Within HSE06 on r2SCAN geometries, an O atom (bonded to 4 Zn; 3.69 Å from the defect) at interstitial H (charge +1; as a hydroxyl; nearest metals Zn at 2.3 Å, Zn at 2.5 Å, Zn at 2.5 Å, Zn at 2.6 Å and Ga at 2.8 Å) in In-Ga-Zn oxide (amorphous, 2:1:3 metal atomic ratio) (remark: such values missed their lab check; a learned potential made the glass) is found to have a ¹⁷O C_Q of -1.56 MHz. the loss of one F atom from adsorbed MoF5 to the Mo(110) surface, leaving MoF4* and F*, at an aluminum precoverage of 14.3 atoms per nm² (A = 1.12 nm²) was studied in harmonic transition-state theory on optB88-vdW//rev-vdW-DF2 (remark: the same calculation in rev-vdW-DF2 missed its lab check on clean surfaces' barriers; may be too fast, as any rise to the separated fragments isn't counted), where its log10 of the reactive sticking probability at 300 °C equals 0.0. the gas-phase dissociative ionization e⁻ + GaMe2(NC4H8) → GaMe(NC4H8)⁺ + CH3 + 2 e⁻ (ligand: pyrrolidino) was studied in CCSD(T)//ωB97X-D3(BJ) (remark: not checked against measurements), where its thermodynamic threshold (T = 0 K) equals 9.31 eV. Within rev-vdW-DF2, SiH3Cl on tetragonal WSi2(112), Si-terminated, precovered with CH3 (4.8 nm⁻²) (A = 1.24 nm²) (remark: this method missed its lab check on clean surfaces) is found to have an adsorbate binding energy (negative = attractive) of -0.23 eV and an adsorption energy difference from the bare surface (positive if weaker) of 0.11 eV. the reaction Ru(dmbd)(CO)3* → Ru(CH3C(CH2)C(CH2)CH2)(CO)3* + H* on Al-terminated RuAl(100) precovered with 16.1 H per nm² (1.61 nm² cell, dmbd: 2,3-dimethylbutadiene) was studied in RPBE//rev-vdW-DF2, where its activation barrier relative to the adsorbed reactant equals 0.89 eV, its transition-state energy referenced to the vapour-phase reactant equals 0.66 eV and its coverage-induced shift of the transition-state energy from its clean-surface value, both relative to the gas phase equals -0.58 eV. Fe on Si's site in zinc-blende SiGe (F-43m) (an ordered alloy, charge -2, spin 2, about Td symmetry, nucleus: Ge with 4 Si at 2.39 to 2.40 Å, 9.92 Å from the atom with the most spin, mean of 12 alike) was studied in DD-PBE0 on HSE06 geometries (remark: the isotropic part lacks core polarization), where its ⁷³Ge isotropic HF parameter a equals 1.16 MHz and its anisotropic ⁷³Ge hyperfine coupling constant b (A∥ = a + 2b) equals -0.08 MHz. a bilayer of SnSSe (S-Sn-Se from the bottom) in AbC CbA stacking (sites lettered from the bottom, anions in capitals) was studied in rev-vdW-DF2 (remark: not checked against measurements; sensitive to the choice of valence shells), where its energy difference relative to the AbC AcB stacking configuration equals 87.62 meV per unit cell and its interlayer distance between facing atomic planes equals 3.751 Å. Within DD-r2SCAN, Zr-site Al next to Hf-site W in HZO (HfZrO4) (Pc) (ordered alloy, ground-state structure in each charge state) (remark: not checked against measurements) is found to have a defect relaxation volume for q = 0 of -8.5 Å3.